r2SCAN gives tetragonal In3Ni (P4/nmm) a calculated Eg of 0.00 eV. HSE06 gives rhombohedral SnLa2Se (R-3m) a calculated Eg of 0.00 eV. r2SCAN gives orthorhombic Cu2Ac3BaN4 (Amm2) a calculated Eg of 0.00 eV. HSE06 gives tetragonal Ca13KSb7 (P4/nmm) a calculated Eg of 0.27 eV. HSE06 predicts that TaNbO2I4 (Pmn21) has a calculated Eg of 1.79 eV. HSE06 gives tetragonal Bi2GeTeO8 (I-4) a calculated Eg of 2.96 eV. HSE06 predicts that Cs2S4O13 (P-1) has a calculated Eg of 6.95 eV. HSE06 predicts that tetragonal BaSrC2N4 (P4/nbm) has a calculated Eg of 3.98 eV. r²SCAN+rVV10 predicts that CdBeSiTe4 (I-4) has a calculated Eg of 1.65 eV. HSE06 gives orthorhombic Na2BaO6S (Cmc21) a calculated Eg of 4.36 eV. HSE06 gives monoclinic NbCsOF4 (C2) a calculated Eg of 6.30 eV. DD-r²SCANH with spin-orbit coupling gives tetragonal yttrium vanadate (I41/amd) a calculated Eg of 5.56 eV. Measurements on it find a band gap of 3.8 eV.